crystal & system & method & remark & result \\
\hline
bare Al$_{0.5}$Ga$_{0.5}$N(10$\bar{1}$0) & reaction NH3(g) → NH2* + H* (dissociative adsorption; NH2 goes to the Ga atom and H to the N atom) at two bonded surface atoms (bare Ga and bare N), surface supercell of 1.27 nm² & r2SCAN+rVV10 & one random arrangement of the alloy & Bader partial charge of the reacting gallium atom at the transition state 1.68 e; Bader partial charge of the reacting hydrogen atom at the transition state 0.49 e \\
reaction Mo(PF$_{3}$)(g) + e⁻ → Mo⁺(g) + PF$_{3}$(g) + 2e⁻ & - & ωB97M-V//ωB97X-D3(BJ) & not checked against measurements; a ground state's spin is unsure & thermochemical threshold at 0 K 6.96 eV \\
tetragonal P42/nmc Hf$_{0.5}$Zr$_{0.5}$O$_{2}$ with Mg substituting 3.12% of the cation sites and charge-compensating vacancies on 1.56% of the O sites & in-plane lattice fixed to the polar phase's (111) plane at 0% biaxial strain, most stable orientation of this phase, one Zr$_{16}$Hf$_{15}$MgO$_{63}$ special quasirandom structure & GGA-PBEsol & the same calculation in r2SCAN+rVV10 missed its lab check & mean strain-clamped static permittivity, electronic plus ionic 58.7; out-of-plane static permittivity at fixed strain, fourfold axis about 55° from the film normal 64.4; lowest principal static dielectric constant at constant strain 20.2; intermediate principal static dielectric constant at constant strain 68.9; largest principal static ε$_{r}$ at constant strain 87.1 \\
Ge & substitutional Al atom next to an interstitial O atom, at the measured lattice, charge -1, atom: O with 1 Al at 1.69 Å and 1 Ge at 1.76 Å, part of the defect & PBEsol ΔSCF on r2SCAN geometries & such values missed their lab check; one k-point can split like atoms by about 0.3 eV & O 1s binding energy minus that of interstitial oxygen in charge state 0 -0.55 eV \\
gas-phase reaction WF6(NCMe) → WF6 + MeCN & NCMe: acetonitrile & ωB97M-V//PBE0-D3(BJ) & this method missed its lab check; a ligand is only loosely held & bond-breaking enthalpy at 298 K 4.4 kJ mol⁻¹; free energy change ΔG for the reaction at 298 K, 1 bar -24 kJ mol⁻¹; free energy change ΔG for the reaction at 500 K, 1 bar -49 kJ mol⁻¹; free energy change ΔG for the reaction at 700 K, 1 bar -74 kJ mol⁻¹ \\
wurtzite AlN with Mg on 16.7% of the cation sites and Zr on 16.7% of the cation sites & (0001) film at +3% biaxial strain, one quasi-random Al32Mg8Zr8N48 cell & r2SCAN+rVV10 & - & mean Born effective charge of N, ⊥ c -2.70 e; mean Born effective charge of nitrogen parallel to the c axis -2.97 e \\
Al(CH$_{3}$)Br adsorbed on the (110) facet of Al$_{3}$Ti with Al as the terminating layer & - & rev-vdW-DF2 & this method missed its lab check & E$_{form}$ using solid Al and HBr, CH$_{4}$ and H$_{2}$ gases as references -1.72 eV \\
aqueous Si(NHSiH$_{3}$)(OSiH$_{3}$)(OH)-OSiH$_{3}$ + HF reaction (Si–O cleavage, silicon oxynitride cluster model) & with 3 extra explicit water molecules and 1 M etchant, via an associative route & B3LYP-D4/C-PCM & this method missed its lab check & ΔG(lower → upper point) at T = 25 °C using the barrier-determining pair from ωB97M-V 62.0 kJ mol⁻¹ \\
single interstitial W atom in a-Hf$_{41}$Si$_{11}$N$_{48}$ & initial guess: largest voids, structure relaxed, mean across sites & r²SCAN & this method missed its lab check; a learned potential made the glass; single hops understate the barrier to diffusion & activation energy of the lowest-barrier elementary jump 1.48 eV; transition-state solution energy for the easiest hop, relative to bulk tungsten 3.48 eV \\
substitutional Sc on the Ga site at the 180° domain wall lying in the (21$\bar{3}$0) plane of wurtzite GaN & IDB* wall with one kink per 2.5 unit cells, moving by kink propagation, q = 0, wall area per defect 87 Å² & HSE06 on r2SCAN+rVV10 geometries & not checked against measurements & energy barrier for the DW to step through the point defect, easy direction of motion 0.948 eV; ΔE‡ of the domain-wall step through the defect, harder direction 0.953 eV; E$_{a}$ for domain-wall motion past the defect (overall, easy direction) 1.250 eV; overall migration barrier of the domain wall past the defect in the harder direction 1.281 eV; pristine-wall migration barrier for the same area of wall 1.137 eV \\
single Au atom adsorbed on the pristine β-Si$_{3}$N$_{4}$(0001) surface & - & r2SCAN+rVV10 & this method missed its lab check on metal adatoms; the surface is metastable, as it has a lower form & adatom binding energy relative to the free atom (negative = bound) -2.783 eV \\
tantalum-doped 2H-MoS$_{2}$ (P63/mmc) at a doping concentration of 2.3×10²¹ cm⁻³ (12.5% of Mo sites) & layered bulk crystal, periodic neutral dopants, pristine r2SCAN+rVV10 cell, no SOC & TASK on r2SCAN+rVV10 geometries & not checked against measurements & energy shift on doping of the lowest component of the split conduction band minimum 0.065 eV; spectral weight of the lowest level of the split conduction band edge 66 %; shift of the second-lowest split CBM level upon doping 0.149 eV; spectral weight (split conduction band edge, 2nd-lowest level) 20 % \\